* trigonal CrV2MoN4 (P-3m1): PBEsol+DMFT largest lasting moment of a d shell in the paramagnet 0.579 μB, largest instantaneous moment of a d shell 1.953 μB, mass enhancement of the quasiparticles 1.441
* W2TiSe4Te2 (P3m1): mBEEF density of states within about 0.2 eV of the Fermi level 0.317 states/eV per atom
* hexagonal Sr3Pt (P6_322): TM (remark: doubtful: the average over energy may be far from the value at the Fermi level itself, and can even change the other way) density of states within about 0.2 eV of the Fermi level 0.601 states/eV per atom
* trigonal AlPSiS (P3m1): PET-OMAD-S+D3(BJ) (machine-learned potential) elastic constant C44 20.58 GPa, Poisson's ratio (Hill average) 0.233
* tetragonal Ti4MoCu3 (P4/mmm): PBEsol density of states within about 0.2 eV of the Fermi level 1.021 states/eV per atom, spin polarisation near the Fermi level -1.99 %, largest spin moment on one atom 0.557 μB
* monoclinic CaPb2Te3 (C2/c): r2SCAN volume 34.3 Å³ per atom
* rhombohedral CaBi2GeO6 (R3): QSGW onset of strong absorption (10 per μm) 5.116 eV, reflectance at 589 nm 14.09 %, refractive index at 589 nm 2.202, extinction coefficient at 589 nm 0.000, refractive index at 193 nm 2.948, extinction coefficient at 193 nm 0.886
* orthorhombic HfPtO4 (Cmmm), started as P2/m: HSE06+D3 computed smallest direct gap 2.208 eV, energy relative to the I41md structure -20.49 meV/atom
* cubic BeZn3Se4 (P-43m): r2SCAN hole mass (harmonic mean over directions) 0.344 m_e
* monoclinic PbCd2Se3 (P2_1/m): LDA (remark: doubtful: the gap is so narrow that the bands may be inverted) mean electron mass 0.16 electron masses
* CdHg3S4 (R3m), -1.2% uniaxial strain along [11-20]: SevenNet-l3i5+D3(BJ) (machine-learned potential) energy relative to the unstrained cell 0.406 meV/atom, uniaxial stress, positive in tension -0.418 GPa
* tetragonal InSbSe2 (P4/mmm): MACE-MPA-0 (machine-learned potential) (remark: doubtful: the cell is unstable against strain in DFT) bulk modulus 41 GPa
* orthorhombic SeO2 (selenium(IV) oxide) (Pmc2_1), at 2 GPa: HSE06+BSE binding energy of the lowest direct exciton 1.091 eV, energy of the lowest bright exciton 4.488 eV, refractive index at 589 nm with excitons 2.170 [measured: SeO2 (P42/mbc) at ambient pressure: refractive index 1.76 (at 589 nm)]
* monoclinic CrPt5 (Pm), -1.2% uniaxial strain along [010]: PBEsol volume 14.6 Å³ per atom
* rhombohedral Ru3Te2 (R32): SCAN volume 19.1 Å³ per atom
* β-nickel diarsenide, +1.5% biaxial strain in the (001) plane: r2SCAN longest distance from Ni to its first shell of neighbours 2.393 Å, strain normal to the (001) plane -1.475 %
* vacancy-ordered double perovskite cesium hexaiodotellurate: PBEsol lowest optical phonon at the zone centre (negative if imaginary) 11.96 cm⁻¹, mean electronic relative permittivity 5.940, long-wavelength refractive index (mean over directions) 2.437, birefringence (extraordinary less ordinary index) 0.000
* monoclinic MoAu3Ni (C2/c): r2SCAN energy of formation 0.26 eV per atom
* PbCo2F6 (P-31m): PBEsol net moment 0.67 μB per atom
* 1T-Li2NiO2, spins up-up-down: SOGGA largest spin moment on one atom 1.505 μB, energy relative to the parallel start 31.10 meV per Ni atom
* FeCo3N (Pm-3m): PBEsol bulk modulus 252 GPa
* CsAlSe2 (Immm), at 8 GPa: rMS-RPBEl onset of strong absorption (10 per μm) 4.106 eV, reflectance at 589 nm 16.59 %, refractive index at 589 nm 2.375, extinction coefficient at 589 nm 0.000, refractive index at 193 nm 2.885, extinction coefficient at 193 nm 1.780
* rhombohedral AgZnIn2 (R-3m), -1.2% biaxial strain in the (0001) plane: PBEsol density of states within about 0.2 eV of the Fermi level 0.316 states/eV per atom, mean Fermi velocity 9.493 10⁵ m/s, energy relative to the unstrained cell 1.473 meV/atom, mean in-plane stress, positive in tension -1.154 GPa
* orthorhombic Ta2Se5 (Pmmn), -2% biaxial strain in the (001) plane: HSE06+D3 computed smallest direct gap 1.274 eV, energy relative to the unstrained cell 6.519 meV/atom, mean in-plane stress, positive in tension -1.455 GPa
* tetragonal FeCo2Al3 (I4/mmm), I4/mmm order with 67% unlike pairs: PBEsol density 6.239 g/cm³, mean distance to the nearest neighbour 2.444 Å, lattice constant a 3.996 Å, lattice constant c 16.98 Å
* BaSrPb (P4/nmm): rVV10 energy of formation -0.51 eV per atom
* Ru3Ni3Ge2Si2 (Cm), on the lattice of Co3Ni3Ge2Si2: r2SCAN density of states within about 0.2 eV of the Fermi level 0.565 states/eV per atom
* rhombohedral GaBN2 (R3m): optB88-vdW hole mass (harmonic mean over directions) 0.566 m_e, shear modulus (Hill average) 124.7 GPa, Young's modulus (Hill average) 315.8 GPa, elastic constant C11 352.2 GPa, elastic constant C12 168.2 GPa
* orthorhombic FePdB2 (Imma): PBEsol energy of formation -0.19 eV per atom
* EuMgAl3 (I-4m2): PBEsol bulk modulus 56 GPa
* NbTe4 (P4/mcc), +2.25% uniaxial strain along [001]: rVV10 computed band gap 0.00 eV [measured: unstrained NbTe4 (P4/mcc): band gap 0 eV (metallic, no gap)]
* MoRh3Al2 (P4/mmm), -0.75% uniaxial strain along [001]: r2SCAN-L (remark: doubtful: the average over energy may be far from the value at the Fermi level itself, and can even change the other way) density of states within about 0.2 eV of the Fermi level 0.375 states/eV per atom